DFT results

Pt4Sn3GeSe4 (P1) by r2SCAN -> direction-averaged hole mass mh (harmonic mean) 0.318 m_0, enthalpy of mixing ΔH_mix from the Pca21 end members PtSnSe and PtGeSe 15.76 meV/atom